Calculated properties

near-interfacial O_i defect in an a-Al2O3/a-In3GaZn2O8 stack, 5.6 Å into the amorphous Al2O3 from interface 1, bonded to 1 Al + 1 O at charge 0, bonded to 3 Al at charge -2 | hybrid DFT (HSE06) (remark: one site in one model) | total spin magnetisation in charge state -2 0.00 μ_B | d_min of the O atom (bond to Al, q = -2) 1.794 Å | intrinsic atomic orbital (IAO) partial charge of O in charge state -2 -0.92 e
an O vacancy near the interface of orthorhombic Hf0.5Zr0.5O2(100) on amorphous Al2O3, 4.2 Å into the amorphous Al2O3 from interface 1, at a site bonded to 3 Al | hybrid DFT (HSE06) (remark: one site in one model) | total spin magnetisation in charge state +1 1 μ_B | d_min(Al–Al) across the vacancy, q = +1 3.52 Å | largest atomic Hirshfeld spin population, on Al, charge state +1 0.46 μ_B
near-interfacial oxygen vacancy in the HfO2/Ge(001) system, 3.4 Å into the amorphous HfO2 from interface 1, the upper (001) face of Ge against HfO2, at a site bonded to 3 Hf | hybrid DFT (HSE06) (remark: one site in one model) | total spin magnetisation in charge state +2 0.00 μ_B | d_min(Hf–Hf) across the vacancy, q = +2 3.97 Å
O vacancy with added 2 H near the interface of amorphous HfO2 on amorphous SiO2 (model 2), 0.3 Å into the amorphous HfO2 from interface 1 | hybrid DFT (HSE06) (remark: one site in one model; its depth differs with its charge) | total spin magnetisation in charge state +2 0.00 μ_B
one C atom on free-standing pristine monolayer 1H-MoS2, where it lands | rev-vdW-DF2 on r2SCAN+rVV10 geometries | total spin magnetic moment 2 μ_B
interstitial H near the interface of amorphous Al2O3 on amorphous Si3N4, 4.0 Å into the amorphous Si3N4 from interface 2, bonded to 1 N at charge +1, bonded to 1 N at charge -1 | hybrid DFT (HSE06) (remark: one site in one model) | total spin magnetisation in charge state +1 0.00 μ_B | d_min of the H atom (bond to N, q = +1) 1.012 Å | intrinsic atomic orbital (IAO) partial charge of H in charge state +1 0.34 e
Mg_Ga defect near the interface between amorphous Al2O3 and the amorphous InGaZnO4 beneath it, 0.2 Å into the amorphous InGaZnO4 from interface 2, at a site bonded to 5 O | hybrid DFT (HSE06) (remark: one site in one model) | total spin magnetisation in charge state +1 0.00 μ_B | d_min of the Mg atom (bond to O, q = +1) 1.968 Å | intrinsic atomic orbital (IAO) partial charge of Mg in charge state +1 1.70 e
C interstitial defect in the vicinity of the nitrided SiO2/4H-SiC{0001} polar-face interface, 0.6 Å into the amorphous SiO2 from interface 2, the C face, (000-1), of 4H-SiC against nitrided SiO2, bonded to 1 C + 1 O at charge +2, bonded to 1 C + 1 O + 1 Si at charge -2 | hybrid DFT (HSE06) (remark: one site in one model; the defect moves or rebonds away from this site) | total spin magnetisation in charge state -2 0.00 μ_B | nearest-neighbor distance of the C atom, to C, charge state -2 1.494 Å | intrinsic atomic orbital (IAO) partial charge of C in charge state -2 -0.54 e
a Ga vacancy near the interface of pseudomorphic Al0.25Ga0.75N on GaN(0001), 6.2 Å into the GaN from interface 1, the Ga face, (0001), of GaN against Al0.25Ga0.75N, at a site bonded to 4 N | hybrid DFT (HSE06) (remark: one site in one model) | total spin magnetisation in charge state 0 3 μ_B | d_min(N–N) across the vacancy, q = 0 3.44 Å | largest atomic Hirshfeld spin population, on N, charge state 0 0.68 μ_B
one fluorine atom on free-standing monolayer hexagonal BN with a six-atom pore (one missing hexagon), at the transition state for passing through | HSE06-D3(BJ) on r2SCAN+rVV10 geometries (remark: the top is no saddle, but the path's highest minimum) | total spin magnetic moment 1 μ_B | calculated Γ-point band gap (66-atom sheet supercell) 0.46 eV
a Si dangling bond (backed by three Si) with added NH2 near the interface of Si2N2O on Si(001), 1.0 Å into the Si from interface 2 | hybrid DFT (HSE06) (remark: one site in one model; the passivant also bonds to other atoms; its depth differs with its charge) | total spin magnetisation in charge state 0 0.00 μ_B
a Si vacancy with added 4 H near the interface of pseudomorphic Si0.75Ge0.25 on Si(001), 3.4 Å into the Si0.75Ge0.25 from interface 1 | hybrid DFT (HSE06) (remark: one site in one model) | total spin magnetisation in charge state 0 0.00 μ_B